DFT results

crystal & space group & case & theory & Hill-averaged shear modulus GH [GPa] & VRH Young's modulus [GPa] & ν (Hill average) & longitudinal sound velocity vl (polycrystalline) [km/s] & isotropic aggregate VS [km/s] & Debye characteristic temperature from elastic data [K] \\
\hline
Ag2GeS2Te & Cmc21, orthorhombic & - & MACE-MPA-0 (machine-learned potential) & 11.69 & 32.06 & 0.371 & 3.340 & 1.514 & 171.5 \\
Co4Nb3Ge4 & Immm, orthorhombic & - & SevenNet-l3i5 (machine-learned potential) & 61.45 & 166.9 & 0.358 & 5.675 & 2.671 & 370.4 \\
Ti2HfMoC4 & C2/m & on the lattice of Ti2VMoC4 & PET-OMat-S (machine-learned potential) & 213.1 & 539.0 & 0.265 & 8.714 & 4.929 & 760.2 \\
MnZr3O & Cmcm & - & PET-MAD-S 1.6 (machine-learned potential) & 62.99 & 164.8 & 0.308 & 5.658 & 2.979 & 392.5 \\